First-principles data

We ran HSE12 on Cs2Sr4BiSbO10 (C2/m, monoclinic) (remark: doubtful: it includes the strain energy of another functional's geometry) and found that its ΔH_mix relative to CsSr2BiO5 (Immm) and CsSr2SbO5 (Immm) is 0.327 meV/atom.